First-principles data

2D heterojunction of monolayer GaSe and polar α-In2Se3-structured monolayer In2Te3, 2×2 on √3×√3 cells, rotated by 30°, the polar layer strained to fit, the polar layer's dipole towards GaSe, which lies on its fourfold side by HSE06-D3(BJ) on r2SCAN+rVV10 geometries (remark: not checked against measurements) => V(top vacuum) − V(bottom vacuum) 1.041 V
single-layer PtSe2 stacked on polar single-layer CuGaP2Se6, √3×√3 on 1×1 cells, rotated by 30°, the polar layer strained to fit, the polar layer's dipole away from PtSe2, which lies on its side without the Cu by optB86b-vdW (remark: not checked against measurements) => V(top vacuum) − V(bottom vacuum) -0.451 V